First-principles data

At the DFT (LDA) level, Al5AsNP3 (100) (Imm2, #44) (5.6 Å slab) shows a WF of 5.18 eV. At the DFT-PBEsol level, a neutral B interstitial in Sr3Mg2In9 (C2/m) (28-atom cell) shows a DOS within ~0.4 eV of EF of 0.352 states/eV per atom. At the DFT-r2SCAN level, Ra2Si (311) (Fm-3m, #225) (9.7 Å slab) shows a γ_surf of 0.40 J/m^2. According to MACE-MPA-0 (machine-learned potential), ordered CsRb0.5KLi0.5Bi (R3m, #160) has a G_VRH of 5.45 GPa, a VRH Young's modulus of 14.22 GPa, a highest Γ-point phonon frequency of the simulation cell of 403.0 cm^-1, a mixing enthalpy with respect to R-3m Rb3K2LiBi2 and R-3m Cs3K2LiBi2 of -2.007 meV per atom, a ν (Hill average) of 0.303 and an isotropic aggregate VP of 2.184 km/s. According to DFT-r2SCAN, the Zn_Pd defect (next to 2 Cu, 3 In and 7 Pd) in CuInPd4 (C2/m, #12) (substitution level 1/24) has a DOS within ~0.4 eV of EF of 0.412 states/eV per atom. At the SevenNet-0 (machine-learned potential) level, AsRhTi (F-43m, #216) shows an isotropic aggregate VP of 5.016 km/s, an aggregate shear-wave velocity VS of 1.905 km/s and a θD^el of 248.8 K. At the PET-MAD-S 1.6 (machine-learned potential) level, ordered PbCdS1.5Te0.5 (010) (Cm, #8) (8.2 Å slab) (remark: doubtful: the cells may differ in a second way, such as a distortion that only some of them made, so their differences needn't come from the stated change) shows a γ_surf of 0.28 J/m^2. According to DFT-PBEsol, the (001) surface of LaAsP (P21/c) (10.1 Å film) has an E_vac − E_VBM of 3.36 eV. According to DFT-HSE06, the V_Zn^0 defect in AlCa4Zn (P4/mmm, #123) (cell size N_atoms = 24) has a DOS within ~0.4 eV of EF of 0.640 states/eV per atom. According to PET-MAD-S 1.6 (machine-learned potential), ordered Mg0.25Cd0.75S0.25Te0.75 (11-20) (P3m1, #156) (8.9 Å slab) has a γ_surf of 0.22 J/m^2. According to DFT-HSE06, YbHBr (P4/nmm) (remark: doubtful: two programs disagree under PBEsol) has a calculated band gap Eg of 2.89 eV. According to DFT-r2SCAN, Cu2FeAlO4 (P-3m1) has a ΔHf of -1.73 eV atom⁻¹.